With HSE06-D3(BJ)//r2SCAN+rVV10, we obtain for the reaction H(g) + H* → H2(g) (abstraction by a radical) at a surface Si atom at a step's edge on H-covered 4H-SiC(000-1) with bilayer steps (2.62 nm² cell) (remark: not checked against measurements) a reaction energy after desorption of the gaseous product, relative to the separated reactants of -0.61 eV. With rev-vdW-DF2, we obtain for the splitting of surface-bound SiClCH3 into surface-bound CH3 and SiCl on the Si-terminated (210) face of TiSi (b shortest, a longest) (remark: not checked against measurements) a reaction energy for separately adsorbed reactants and products of 0.66 eV. With HSE06-D3(BJ)//r2SCAN+rVV10, we obtain for the etch step (*N)SiF3 + H2O(g) → *NH + SiF3(OH)(g) (H2O breaking the last Si-N back bond; once the site has reacted with 2 HF; the site also has a dative bond to *NH2) on a-Si3N4 with 4.3 NH2/nm² and 4.3 NH/nm² (Si site, nearest neighbors before the step: F 1.61 Å, F 1.61 Å, F 1.63 Å, N 1.73 Å, N 2.15 Å, bond broken: 1.73 Å, cell area: 1.16 nm²) (remark: not checked against measurements; its edge-sharing tetrahedra may be unusually reactive; one patch of a glass that a learned potential made; one site of one small amorphous model; the surface is metastable, as it has a lower form) a relative energy of the separated products (separated reactants = 0) of -0.03 eV, an energy of the adsorbed products relative to the separated reactants of -0.74 eV and an E_des of the gaseous product of 0.70 eV. Calculations on the reaction [C4H9O3P]H* + Ru(EtCp)(dmpd) → [C4H9O3P]Ru(EtCp)* + Hdmpd (Ru(EtCp)(dmpd) = (2,4-dimethylpentadienyl)(ethylcyclopentadienyl)ruthenium) at a full inhibitor layer of butylphosphonic acid (bound by BuPO3H2 + OH* → PC4H10O3* + H2O; 3.4 per nm²), less one molecule per cell, on amorphous SiO2 with 4.1 OH per nm² (1.45 nm² cell) with ωB97M-V//r2SCAN+rVV10 (remark: not checked against measurements; one patch of a glass that a learned potential made; the slab has a lower form) yield a reaction energy before product desorption, relative to the separated reactants of -1.21 eV and an overall energy change of reaction from isolated reactants to isolated products of 0.55 eV. With r2SCAN+rVV10, we obtain for the reaction [C2H5S]* + Hf(NMe2)4 → NMe2* + [C2H5S]Hf(NMe2)3 (Hf(NMe2)4 = tetrakis(dimethylamido)hafnium) at a full inhibitor layer of diethyl sulfide (bound by Et2S → C2H5S* + C2H5*; 2.7 per nm²), less one molecule per cell, on pristine W(110) (cell footprint 1.48 nm²) (remark: not checked against measurements) a reaction energy before product desorption, relative to the separated reactants of 0.01 eV and an overall energy change of reaction from isolated reactants to isolated products of 0.94 eV. With optB88-vdW//r2SCAN+rVV10, we obtain for the reaction O-H* + MoO2Cl2 → O-MoO2Cl* + HCl at a full inhibitor layer of butylphosphonic acid (bound by BuPO3H2 + OH* → PC4H10O3* + H2O; 3.4 per nm²), less one molecule per cell, on a-TiO2 (4.1 OH/nm²) (cell footprint 1.46 nm²) (remark: not checked against measurements; one patch of a glass that a learned potential made; the reference layer relaxed to a lower form; the separated products may be too high) an overall energy change of reaction from isolated reactants to isolated products of 1.00 eV. Calculations on the reaction SiCl(CH3)3* → SiCl(CH3)2* + CH3* on Co(0001) with r2SCAN+rVV10//rev-vdW-DF2 (remark: not checked against measurements) yield a reaction energy for separately adsorbed reactants and products of -0.58 eV. With rev-vdW-DF2, we obtain for the reaction C2H6* → 2 CH3* on Si/Ti-terminated C54-TiSi2(131) (axes a < b < c) (remark: not checked against measurements) a reaction energy for separately adsorbed reactants and products of 0.13 eV.